First-principles data

| Formula | Symmetry | System | Theory | Remark | Result |
|---|---|---|---|---|---|
| rutile GeO2 | P4_2/mnm, tetragonal | Tc_Ge center, charge -1, spin 1, about D2h symmetry, nucleus: Tc with 6 O at 2.00 to 2.01 Å, part of the defect and with the most spin | PBEsol on HSE06 geometries | transition-metal guests' couplings missed their lab check; the orbital term is left out, and may be large | ⁹⁹Tc Fermi contact coupling -256 MHz; ⁹⁹Tc dipolar hyperfine constant b (A∥ = a + 2b) 62.6 MHz |
| oxidation of the Ge–Ge bond in the Ge model cluster Ge(GeH3)2(OH)-GeH3 by aqueous H2O2 | - | oxidation in a single elementary step, 1 molar etchant, 3 more waters included explicitly | LC-ωPBE-D3(BJ)/SMD//B3LYP-D4 | this method missed its lab check; the change with temperature is unreliable; ωB97M-V's barriers for Ge and SiGe are far above those from measured etch rates | log10(k_Eyring/s⁻¹) per bond at 80 °C with 1 mol/L etchant -14.5 |
| hydroxylated monoclinic HfO2(-111), with 2.3 terminal OH and 2.3 bridging OH per nm² | - | band of the Mo-O stretch of O bonded to three Hf and Mo (mixed with the symmetric Mo-F stretch of F bonded to Hf and Mo; one mode per cell) at the reacting site after the step O-H* + MoF6 → O-MoF5* + HF, 1.3 nm² cell | r²SCAN+rVV10 | such values missed their lab check in r2SCAN+rVV10; other bonds also changed, which the equation doesn't show; the product may have lower forms | harmonic frequency 556 cm^-1; harmonic frequency ω of the deuterated analog (D for H) 555 cm^-1 |
| HCHO(ads) → CH2(ads) + O(ads) on Ru(0001) with 1.3 nm⁻² of preadsorbed hexafluoroacetylacetonate | - | 1.59 nm² cell, hfac: hexafluoroacetylacetonate | harmonic transition-state theory on RPBE//rev-vdW-DF2 | - | log₁₀ of the forward rate constant k_f (s⁻¹) at 200 °C 4.0; log₁₀ of the forward rate constant k_f (s⁻¹) at 300 °C 5.6; log₁₀ of the forward rate constant k_f (s⁻¹) at 400 °C 6.8; base-10 logarithm of the per-site reverse rate constant in s⁻¹ at 300 °C and unit coverages -5.5 |
| hydroxylated wurtzite ZnO(0001) surface with 5.6 OH per nm² in bridge sites | - | surface Zn atom (bonded to 4 O, and to Cl of the adsorbate; 1.0 Å below the adsorbate-free surface's top heavy atom) beside intact adsorbed BCl3, θ = 0.92 nm⁻² | PBEsol ΔSCF on r²SCAN+rVV10 geometries | its lab check passed, but had no case like this; the slab has an unscreened polarization field; the slab's own field lowers the top's lines by roughly 0.2 eV against the substrate's; at best metastable, as a reacted form is lower; a bond of the surface opens | ΔBE(Zn 2p3/2) vs. the substrate peak -0.04 eV |
| the reaction Ru(acac)(CO)* → Ru(acac)* + CO* on Al/Ru-terminated RuAl(110) | - | acac: acetylacetonate | harmonic transition-state theory on optB88-vdW//rev-vdW-DF2 | the same calculation in rev-vdW-DF2 missed its lab check on barriers | log₁₀ of the forward rate constant k_f (s⁻¹) at 200 °C 8.0; log₁₀ of the forward rate constant k_f (s⁻¹) at 300 °C 9.0; log₁₀ of the forward rate constant k_f (s⁻¹) at 400 °C 9.7; base-10 logarithm of the per-site reverse rate constant in s⁻¹ at 300 °C and unit coverages 6.8 |
| AlSb | F-43m, cubic | knocked-on aluminum atom, coordination 4 Sb, 144-atom box, 0 K, recoil angle ≈3° to [-1-1-1] and 68° to a PKA-to-neighbor bond vector, impact parameter b = 2.3 Å for Sb 4.6 Å ahead | r²SCAN molecular dynamics | - | max. KE of any other atom (E_PKA = 14.3 eV) 3.4 eV; max. KE of any other atom (E_PKA = 17.2 eV) 5.0 eV; max. KE of any other atom (E_PKA = 20.6 eV) 6.9 eV; max. KE of any other atom (E_PKA = 22.6 eV) 8.1 eV; max. KE of any other atom (E_PKA = 24.8 eV) 9.4 eV |
| amorphous In-Ga-Zn oxide (In:Ga:Zn = 2:1:1) | - | O atom (bonded to 2 In, 1 Ga and 1 Zn; 3.87 Å from the defect) at an O vacancy with one H 2.1 Å away (charge -1; as H on metal; the missing O was bonded to 2 In and 1 Ga; the metals nearest to the vacant site are Ga at 1.5 Å, In at 1.7 Å, In at 2.3 Å, Ga at 3.8 Å and In at 3.9 Å) | r²SCAN | not checked against measurements; a learned potential made the glass; metals trap two of the electrons, and in HSE06 such forms are almost never as stable as charge +1; without the cell's charged background, about 0.2 eV higher per unit of positive charge; with the core hole its sign may differ | initial-state oxygen 1s core-electron binding energy minus its mean value in the film without defects 0.10 eV; initial-state O 1s core-level binding energy shift relative to the same atom in the defect-free structure 0.08 eV |
| amorphous InGaO_x (In/Ga = 3/1) | - | O atom (bonded to 4 In; to 3 In without the defect; 3.54 Å from the defect) at an O vacancy with one H 3.6 Å away (charge -1; as H on metal; the missing O was bonded to 3 In and 1 Ga; the metals nearest to the vacant site are Ga at 1.3 Å, In at 1.7 Å, In at 2.6 Å, In at 2.6 Å and In at 3.7 Å) | r²SCAN | not checked against measurements; a learned potential made the glass; metals trap two of the electrons, and in HSE06 such forms are almost never as stable as charge +1; without the cell's charged background, about 0.2 eV higher per unit of positive charge; with the core hole its sign may differ | initial-state oxygen 1s core-electron binding energy minus its mean value in the film without defects 0.15 eV; initial-state O 1s core-level binding energy shift relative to the same atom in the defect-free structure 0.18 eV |
| InP | F-43m, cubic | knocked-on indium atom, primary knock-on atom with 4 bonds to P, initial kinetic energy 15.7 eV, directed along [0.27 -0.77 1], 48° from head-on with a bonded neighbor, aimed 1.0 Å wide of the In atom 4.0 Å ahead, one 144-atom simulation at 0 K | r²SCAN molecular dynamics | - | time of maximum E_pot 195.7 fs; distance of the primary knock-on atom (PKA) from its initial position when the potential energy is highest 4.15 Å; minimum In–In pair separation r_min attained in the simulation box 2.24 Å; minimum In–P distance reached in the cell 2.15 Å; minimum P–P pair separation r_min attained in the simulation box 2.95 Å |
| ordered Hf0.5Zr0.5O2 | Pc, monoclinic | Mn_Hf center, polar orthorhombic phase, Hf and Zr in alternate (001) planes, charge -2, spin 5/2, about C1 symmetry, nucleus: O with 1 Hf at 2.08 Å, 2 Zr at 2.11 to 2.20 Å and 1 Mn at 2.34 Å, 2.34 Å from the atom with the most spin | r²SCAN on HSE06 geometries | in a test radical the isotropic part was over 25% off the all-electron value | isotropic part of the ¹⁷O hyperfine tensor -6.87 MHz; axial component of the ¹⁷O hyperfine tensor, (A∥ − A_iso)/2 -1.27 MHz |
| CaF2 | Fm-3m, cubic | O_i center, lowest-energy state along the hop path | HSE | a rival form or path lies close; not checked against measurements | minimum principal component of the elastic dipole tensor for q = 0 (positive = expansive) 3.3 eV; middle principal value of the elastic dipole tensor P_ij at q = 0 (positive = expands the crystal) 5.7 eV; maximum eigenvalue of the elastic dipole tensor P_ij for q = 0 (positive = expansive) 5.7 eV |
| hydroxylated α-Al2O3(0001), with 15.3 bridging OH per nm² | - | reaction O-H* + Ta(NtBu)(NMe2)3 → O-Ta(NtBu)(NMe2)2* + HNMe2 (first ligand exchange), periodic cell with a 1.37 nm² cross section | transition-state theory on rev-vdW-DF2//r²SCAN+rVV10 | r2SCAN+rVV10 missed its lab check on barriers; a lower path may exist | log10 of the rate constant (s⁻¹) for reaction from the adsorbed state at 100 °C 3.8; log10 of the rate constant (s⁻¹) for reaction from the adsorbed state at 200 °C 5.5; log10 of the rate constant (s⁻¹) for reaction from the adsorbed state at 300 °C 6.6; log10 of the rate constant (s⁻¹) for reaction from the adsorbed state at 400 °C 7.4 |
| reaction Hf(MeCp)2(NH)* → Hf(MeCp)2* + NH* on Hf/N-terminated HfN(100) | - | - | harmonic transition-state theory on RPBE//rev-vdW-DF2 | an adsorbate's ring lies on the surface, and has nearly left its metal; the barrier may be far too high, as the path may not begin at the reactant's lowest pose | log₁₀ of the forward rate constant k_f (s⁻¹) at 200 °C -8.4; log₁₀ of the forward rate constant k_f (s⁻¹) at 300 °C -4.6; log₁₀ of the forward rate constant k_f (s⁻¹) at 400 °C -2.0 |
| amorphous In-Ga oxide (In:Ga = 2:1) | - | O atom (of a hydroxyl; neighbours In at 2.15 Å (which has 6 O), In at 2.16 Å (6 O); H at 0.969 Å; 0.97 Å from the defect) at interstitial H (charge +1; as a hydroxyl; nearest metals In at 2.5 Å, In at 2.6 Å, In at 2.8 Å, Ga at 2.9 Å and In at 3.0 Å), 1 eV broadening, energy scale calibrated to ZnO's measured peak | LAK with a full core hole on r²SCAN geometries | such values missed their lab check; a learned potential made the glass; includes a lasting rearrangement of the glass | X-ray absorption onset E_onset at the O K edge (0.25 Mb criterion) 533.21 eV; E_centroid (O K-edge XAS, 528–548 eV) 539.19 eV; energy position of peak 1 of 3 in the O K-edge X-ray absorption near-edge structure 535.9 eV; energy of the 2nd of 3 maxima in the oxygen K-edge X-ray absorption spectrum 541.2 eV; O K-edge absorption peak energy (3rd of 3 peaks) 546.3 eV |
| bare Mo(110) | - | band of the rock of CH3 bonded to Al (the lower in wavenumber of 2 such; one mode per cell) at the reacting site after the step AlHMe2 → AlMe2* + H*, 1.1 nm² cell | r²SCAN+rVV10 | not checked against measurements; the product may have lower forms | IR band intensity per simulation cell (electric field along the surface normal) 0.2 km/mol |
| perovskite BaTiO3 with 4 Ca for Ba and 4 Zr for Ti in 8 formula units | - | one quasi-random cell, stress-free | DFT-LDA | not checked against measurements; the perovskite cell's tilts and polarity may come from its cation order | E − 0.5 E(perovskite BaTiO3) − 0.5 E(perovskite CaZrO3) 203.1 meV per formula unit |
| CH3C(O)CHCCH* → CH2C(O)CHCCH* + H* on the Sc/Si-terminated ScSi(010) surface (lattice constants c < a < b) | - | - | rev-vdW-DF2 | not checked against measurements | ΔE_r (each adsorbed species calculated separately) 0.09 eV |
| Cd in place of Zn at the 180° domain wall on (21-30) in wurtzite ZnO | - | an IDB* with a kink every 2½ cells, whose step moves those kinks, charge 0, one defect per 89 Å² of wall | r²SCAN on r²SCAN+rVV10 geometries | not checked against measurements | E_b (wall step through the defect, easier direction) 0.419 eV; domain-wall step barrier through the defect, harder direction 0.422 eV; overall barrier to wall passage through the defect, lower-barrier direction 0.564 eV; ΔE_barrier for the DW to pass the defect, overall, harder direction 0.591 eV; barrier to domain-wall motion in the defect-free reference, same wall area 0.486 eV |
| Os | P6_3/mmc, hexagonal | Nb_Os center | r²SCAN | not checked against measurements | E_sol(Nb) vs. bulk Nb -0.58 eV |
| cubic Y2O3 | Ia-3, cubic | F_O-Zr_Y pair, charge +1, spin 1/2, on the Y site with 6 O at a mean 2.28 Å, about C1 symmetry, nucleus: Y with 6 O at 2.24 to 2.33 Å, 3.62 Å from the atom with the most spin | HSE | hardly checked against measurements for such a metal; the isotropic part lacks core polarization | isotropic hyperfine constant a of yttrium-89 -2.10 MHz; Y-89 axial HFCC b (A∥ = a_iso + 2b) -1.46 MHz |
| the reaction HI* → H* + I* on Ir(111) precovered with 1.9 hfac per nm² | - | 1.61 nm² cell, hfac: hexafluoroacetylacetonate | harmonic transition-state theory on optB88-vdW//rev-vdW-DF2 | the same calculation in rev-vdW-DF2 missed its lab check on clean surfaces' barriers; the saddle is mainly another motion than the bond's breaking | log₁₀ of the forward rate constant k_f (s⁻¹) at 200 °C 12.0; log₁₀ of the forward rate constant k_f (s⁻¹) at 300 °C 12.1; log₁₀ of the forward rate constant k_f (s⁻¹) at 400 °C 12.2; base-10 logarithm of the per-site reverse rate constant in s⁻¹ at 300 °C and unit coverages 0.0 |
| the reaction CH3N* → CH3* + N* on Al/Cu-terminated η2-CuAl(001) (axes b < c < a) | - | - | harmonic transition-state theory on r²SCAN+rVV10//rev-vdW-DF2 | the same calculation in rev-vdW-DF2 missed its lab check on barriers | log₁₀ of the forward rate constant k_f (s⁻¹) at 200 °C -4.7; log₁₀ of the forward rate constant k_f (s⁻¹) at 300 °C -1.4; log₁₀ of the forward rate constant k_f (s⁻¹) at 400 °C 1.0; base-10 logarithm of the per-site reverse rate constant in s⁻¹ at 300 °C and unit coverages -6.1 |
| a regular Si-O bond near the interface of amorphous HfO2 on amorphous SiO2 (model 2) | - | 0.7 Å into the amorphous SiO2 from interface 1, total charge 0, reaction: Si-O + H2 → Si-H + H-O | r²SCAN + transition-state theory with a kT/h prefactor | one path at one site in one model; an end point may not be fully relaxed; may include a change elsewhere in the stack; not checked against measurements | base-10 logarithm of the zero-point-corrected forward rate in s⁻¹ at 125 °C -22.6; base-10 logarithm of the zero-point-corrected forward rate in s⁻¹ at 400 °C -7.8; zero-point-corrected log10 of the reverse reaction rate in s⁻¹ at 125 °C 6.3; zero-point-corrected log10 of the reverse reaction rate in s⁻¹ at 400 °C 9.3 |